First-principles data

HSE06 on r²SCAN geometries gives a Zn atom (bonded to 4 O; 3.43 Å from the defect) at an O vacancy holding two H (charge 0; as two H on metals; the missing O was bonded to 1 In, 1 Ga and 1 Zn; nearest metals Zn at 2.6 Å, In at 2.6 Å, Ga at 2.7 Å, Zn at 2.9 Å and Zn at 3.2 Å) in low-density amorphous InGaZnO4 (5.53 g/cm³) (remark: such values missed their lab check; a learned potential made the glass) a ⁶⁷Zn quadrupolar coupling constant C_Q of -6.0 MHz.